Calculated properties

- monoclinic HfO2, In_Hf-F_O associate, charge +1, spin 1/2, on the O site with 3 Hf at a mean 2.08 Å, about C1 symmetry, nucleus: O with 3 Hf at 2.04 to 2.19 Å, 2.77 Å from the atom with the most spin: DD-PBE0 on HSE06 geometries ¹⁷O isotropic hyperfine coupling constant -7.92 MHz, uniaxial hyperfine constant b of the oxygen-17 nucleus (A∥ = a + 2b) -8.56 MHz, net spin within the atom's Voronoi cell 0.048 electrons
- reaction Ir(hfac)(CO)2(g) + 3/2 HCHO(g) → Ir(s) + 2 CF3CHO(g) + 1/2 C2H4(g) + 7/2 CO(g), hfac: hexafluoroacetylacetonate: ωB97M-V with measured sublimation enthalpies (remark: this method missed its lab check) ΔrH(298 K) 1.33 eV
- pristine Pt(111), surface Pt atom (bonded to 9 Pt, and to Cl of the adsorbate; level with the adsorbate-free surface's top heavy atom; one of 6 alike) beside the adsorbed product of the step WCl4* → WCl3* + Cl* (earlier: WCl5 dissociates at its bond to Cl), coverage 0.94 per nm²: PBEsol ΔSCF on r2SCAN+rVV10 geometries (remark: its lab check passed, but had no case like this; the program warned about the relaxation's electronic state; the product may have lower forms) EB(Pt 4f7/2) (EF = 0, calibrated to one experimental line) 70.92 eV, Pt 4f7/2 BE shift from the substrate signal -0.14 eV
- hydrogen-terminated silicon (111) surface (one H per topmost atom) after replacing 5.2 hydrogen atoms per square nanometer with iodine, recoil ejection of SiI from the surface, kick along the outward normal to the group SiI as a whole, which has 3 Si-Si bonds to the surface and whose Si lies 2.45 Å below the highest atom, 1.15 nm² cell at 0 K: RPBE on r2SCAN geometries (remark: the same calculation in r2SCAN missed its lab check on differences between elements' cohesive energies) neutral SiI removal energy at frozen geometry 4.81 eV
- amorphous In-Ga-Zn oxide (In:Ga:Zn = 3:1:1), O atom (bonded to 2 In, 1 Ga and 1 Zn; 3.56 Å from the defect) at an O vacancy (charge +2; the missing O was bonded to 2 In and 2 Zn; nearest metals Zn at 2.2 Å, In at 2.5 Å, Zn at 2.6 Å, In at 2.7 Å and Zn at 3.6 Å): HSE06 on r2SCAN geometries (remark: such values missed their lab check; a learned potential made the glass) ¹⁷O quadrupolar coupling constant C_Q 2.90 MHz
- amorphous SiO2 with 1.4 free OH per nm², reaction Si* + 2 BCl3(g) → [2 B in Si's place, with 2 Cl adsorbed]* + SiCl4(g) at a top Si atom (originally bonded to 4 O), 1.45 nm² cell: HSE06-D3(BJ)//r2SCAN+rVV10 (remark: not checked against measurements; a state may be metastable; one patch of a glass that a learned potential made; the site is in a strained three-membered ring; the surface is metastable, as it has a lower form) energy change of the conversion reaction -2.96 eV
- chlorine loss from adsorbed SiCl3I (SiCl3I* → SiCl2I* + Cl*) on the Ni/Si-terminated NiSi(010) slab with bulk axes b < a < c: optB88-vdW//rev-vdW-DF2 (remark: the same calculation in rev-vdW-DF2 missed its lab check; only an estimate, as no saddle converged) transition-state energy relative to the adsorbed reactant 0.17 eV, Ea,app (from the gas-phase reactant) -0.54 eV
- Ru adatom at a close-packed Nb(110) step: transition-state theory on RPBE with PBEsol's prefactor (remark: the same calculation in r2SCAN+rVV10 missed its lab check on barriers; the adatom is metastable, as it's lower once it enters or rearranges the surface; the slab's magnetism may be an artefact) terrace site-to-site jump frequency per path at 25 °C 100000 s⁻¹, terrace site-to-site jump frequency per path at 100 °C 2.8e+06 s⁻¹, terrace site-to-site jump frequency per path at 250 °C 1.2e+08 s⁻¹, terrace site-to-site jump frequency per path at 400 °C 1e+09 s⁻¹
- gas-phase oxidative addition Mo(EtCp)2 + CH3OH → MoH(CH3O)(EtCp)2: PBE0-D3(BJ)//ωB97X-D3(BJ) (remark: the same calculation in ωB97M-V missed its lab check on transition metals' reaction enthalpies) ΔrH(298 K) -96.9 kJ/mol
- P on Si's site near the interface of HfSiO4 on Si(001), 3.2 Å into the Si from interface 1, the upper (001) face of Si against HfSiO4: DFT-HSE06 (remark: one site in one model; shallow levels aren't counted) equilibrium trap charge state with EF at Ev of Si 1 e, defect charge state with the Fermi level at the Si conduction band edge 0.00 e
- unbroken Si-N bond near the Si3N4-on-Si(001) interface, 0.5 Å into the Si from interface 1, total charge 0, reaction: among the atoms of Si-N + HF, a step that breaks F-H and forms Si-F and N-H: RPBE (remark: one path at one site in one model; not checked against measurements) energy of reaction (final minus initial state) -0.03 eV
- the reaction CH2N(CH2)CH2CH2N* → CH2CH2N(CH2)CH2* + N* on Al-terminated Ni2Al3(10-11): optB88-vdW//rev-vdW-DF2 (remark: the same calculation in rev-vdW-DF2 missed its lab check) transition-state energy relative to the adsorbed reactant 1.27 eV
- zincblende AsGa [F-43m], Os_Ga, charge 0, spin 1/2, about C3v symmetry, nucleus: As with 4 Ga at 2.45 Å, 6.12 Å from the atom with the most spin, mean of 3 alike: PBEsol on HSE06 geometries (remark: sensitive to the k-mesh) net spin within the atom's Voronoi cell 0.011 electrons
- molybdenite (MoS2) [P6_3/mmc], H_i-Ta_Mo associate, 2H polytype, at the measured lattice, charge 0, C2v symmetry: DFT-HSE06 average H–Mo bond length over 2 bonds to the defect H 1.829 Å
- Sc single atom + V_Se(top) + V_Se(bottom), nearest pair, in free-standing 1T-PtSe2 monolayer: RPBE on r2SCAN+rVV10 geometries (remark: the same calculation in r2SCAN+rVV10 missed its lab check; a lower state that displaces an atom of the sheet isn't counted) adsorption energy at the most stable site, relative to the isolated atom (positive = bound) 5.67 eV, ΔE_min (ref. adatom on pristine sheet) -2.13 eV
- H-covered Ge(111), neutral S atom on Ge's site, 1.25 nm² cell: RPBE//r2SCAN+rVV10 (remark: r2SCAN+rVV10 missed its lab check; includes a rearrangement of the surface; the dopant has lost some of that site's bonds) segregation energy E(L1) − E(L8) -0.67 eV
- Zn2SnO4 (P4122), with 12.5% of Zn replaced by Mo (3.1 × 10^21 cm^-3), periodic array of neutral dopants, site beside 6 O, at the undoped r2SCAN lattice, no spin-orbit coupling: HSE06 on r2SCAN geometries (remark: not checked against measurements; unreliable, as the coarse k-mesh may polarize the carriers falsely) spin magnetic moment per dopant atom 2.95 μ_B, local magnetic moment of Mo 2.53 μ_B, magnetic moment on the atoms neighboring Mo 0.11 μ_B
- pristine Ag(111), ordered monolayer of the phosphonic acid C18H39O3P (R-PO(OH)2 → RPO3* + H2, R = octadecyl), 4.63 molecules per nm², 1 per cell: r2SCAN+rVV10 on rev-vdW-DF2 geometries (remark: not checked against measurements) per-molecule reaction energy ΔEr (from the uncoated surface and gaseous reactant, ΔEr < 0 favorable) -1.42 eV, WF of the uncoated surface 4.53 eV
- 2H-AlN, Pt_Al, charge -1, spin 1, about Cs symmetry, nucleus: Al with 4 N at 1.85 to 1.90 Å, 3.1 Å from the atom with the most spin, mean of 2 alike: DFT-HSE06 ²⁷Al quadrupolar coupling constant -4.74 MHz, nuclear quadrupole coupling asymmetry η 0.14, net spin within the atom's Voronoi cell 0.013 electrons, atomic s spin population ρs (PAW sphere) -0.001 electrons, integrated p spin density inside the atomic PAW sphere -0.001 electrons, d-projected spin magnetization within the atom's PAW sphere 0.004 electrons
- orthorhombic Sb2Se3 [Pnma], Pt on Sb's site, on the 4c site with 6 Se neighbours at a mean 2.95 Å: r2SCAN+rVV10 with HSE06 band edges ZPL of the conduction-band-to-defect transition (initial charge state +3) 0.72 eV
- Al(CH3)3 adsorbed on Al-terminated RuAl(100) precovered with 2.5 Me-amd per nm², 1.61 nm² cell, Me-amd: N,N'-dimethylacetamidinate: RPBE//rev-vdW-DF2 (remark: the same calculation in rev-vdW-DF2 missed its lab check on clean surfaces; the clean surface's cell may differ in width) E_ads − E_ads(clean surface), positive if weaker 1.59 eV
- 4H-CSi, Be_Si, 4H polytype, charge -1, spin 1/2, on the hexagonal site of Si, about Cs symmetry, nucleus: C with 4 Si at 1.88 to 1.90 Å, 2.95 Å from the atom with the most spin: r2SCAN on HSE06 geometries (remark: in a test radical the isotropic part was over 25% off the all-electron value) isotropic ¹³C hyperfine coupling constant 13.5 MHz, b(¹³C) (where A∥ = a + 2b) 4.53 MHz
- HfZrO4 [P-1], Rh on Hf's site, an ordered alloy: DFT-HSE06 (remark: less sure for a partly filled d or f shell; a charge may not be stable; an unsure finite-size correction; the host's gap may be too narrow) (-3/-5) thermodynamic transition level above the valence band edge 5.19 eV, (-3/-5) thermodynamic transition level below the conduction band edge 0.26 eV
- the reaction Ru(CH2CHCHCH2)(PhEt)* → Ru(cyclo[C(CHCH3)CHCHCHCHCH])(CH2CHCHCH2)* + H* on Ru(0001) precovered with 7.5 O per nm², 1.59 nm² cell, PhEt: ethylbenzene: harmonic transition-state theory on rev-vdW-DF2 (remark: this method missed its lab check on clean surfaces' barriers; an adsorbate's ring lies on the surface, and has nearly left its metal; an adsorbed state may be short-lived; may be too fast, as any rise to the separated fragments isn't counted) log10 of the rate constant of the forward reaction in s⁻¹ at 200 °C 10.2, log10 of the rate constant of the forward reaction in s⁻¹ at 300 °C 10.6, log10 of the rate constant of the forward reaction in s⁻¹ at 400 °C 11.0
- short-circuited Ag(001)/PbZr0.5Ti0.5O3(001)/Ag(001) capacitor with a tetragonal P4mm film, 16 cation planes thick, ending in (Zr,Ti)O2 below and PbO above, ordered alloy, fcc Ag strained to fit the film, single domain, polarized away from the top interface: r2SCAN+rVV10 (remark: not checked against measurements; an interface reacted) out-of-plane polarisation at the film centre normalised to the bulk value 89 %
- gaseous BH2(CF3), name: (trifluoromethyl)borane: binary-encounter-Bethe (BEB) theory on G0W0 levels//ωB97X-D3(BJ) (remark: this method missed its lab check) peak value of the total electron ionisation cross-section Q_ion 7.40 Å²
- baddeleyite (O2Zr), Sc_Zr-Sc_Zr associate, charge -1, spin 1/2, about C1 symmetry, nucleus: Sc with 7 O at 2.06 to 2.27 Å, part of the defect, 2.15 Å from the atom with the most spin: DD-PBE0 on HSE06 geometries (remark: this charge is never the stable one) net spin within the atom's Voronoi cell -0.011 electrons
- amorphous Ga2O3, O atom (bonded to 3 Ga at 1.86 to 1.94 Å), defect-free, quenched sample 7: r2SCAN with semicore states (remark: such values missed their lab check; a learned potential made the glass) ¹⁷O quadrupolar coupling constant C_Q 5.14 MHz
- borophosphosilicate glass with three B and two P to 14 Si (modelled as Si28B6P4O75), reaction P-O + CH3OH → P-OCH3 + H-O of one molecule with one P-O bond, at one 1.58 Å bond picked for a low transition state, with the attacked P bonded to 4 O, and the leaving O to 1 P and 1 Si at an angle of 137° to the bond: r2SCAN+rVV10 (remark: the glass is a bond-switching model; other bonds change too; the highest of 2 saddles; the H passes by way of another atom; rough, as the saddle's unstable mode wasn't resolved; a higher saddle may lie on the way) zero-point energy correction to the transition-state energy relative to the free gas and the empty glass 0.05 eV
- Si3N4 (amorphous, surface NH2: 4.3 nm⁻², surface NH: 4.3 nm⁻²), etch step (*N)3Si(OH) + H2O(g) → (*N)2Si(OH)2 + *NH (H2O breaking the Si-N back bond), at the Si that starts bonded to O at 1.65, N at 1.73, N at 1.78 and N at 1.79 Å, whose 1.79 Å bond breaks, 1.16 nm² cell: transition-state theory on rev-vdW-DF2//r2SCAN+rVV10 (remark: r2SCAN+rVV10 missed its lab check on barriers; its edge-sharing tetrahedra may be unusually reactive; one patch of a glass that a learned potential made; one site of one small amorphous model; the surface is metastable, as it has a lower form) log10 of the reaction rate per free site in s⁻¹ from the gas phase at 1 Torr and 250 °C -0.5, log10 of the reaction rate per free site in s⁻¹ from the gas phase at 1 Torr and 600 °C 0.1, log₁₀ of the surface reaction rate constant k (s⁻¹) from the adsorbed state at 25 °C -2.4, log₁₀ of the surface reaction rate constant k (s⁻¹) from the adsorbed state at 250 °C 3.9, log₁₀ of the surface reaction rate constant k (s⁻¹) from the adsorbed state at 600 °C 7.3
- interstitial O near the interface of Al2O3 on Ge(001), 0.1 Å into the amorphous Al2O3 from interface 2, the lower (001) face of Ge against Al2O3, bonded to 1 Al + 2 Ge at charge 0, bonded to 2 Ge at charge -2: HISS (remark: one site in one model; a metastable level in HSE06; includes a wider rearrangement of the stack; its rebonding leaves an atom further out short of a bond; the defect moves or rebonds away from this site; not converged with the cell's size; the same calculation in HSE06 missed its lab check) trap energy ET − EV for the -1/-2 transition, referenced to the Ge valence band 0.69 eV
- S diffusion along the Σ17 (410)[001] symmetric tilt grain boundary in fcc Cu: DFT-PBEsol (remark: the same calculation in r2SCAN missed its lab check) migration barrier of the S_Cu–V_Cu complex in the [001] direction 0.84 eV, migration barrier of the S_Cu–V_Cu complex in the [1-40] direction 1.37 eV, migration energy of the S interstitial or interstitialcy along [001] 0.47 eV